Simulation summary

Formula  Functional  ΔZPE of adsorption [eV]  Total net Bader charge summed over the adsorbate atoms [e]  Work-function difference between the surface with and without the adsorbate, one adsorbate per 1.07 nm² [eV]  Largest harmonic frequency of the adsorbed species [cm-1]
SiF<sub>2</sub> adsorbed on the Si-terminated (10-11) surface of hexagonal MoSi<sub>2</sub>  rev-vdW-DF2  0.06  -0.09  0.26  843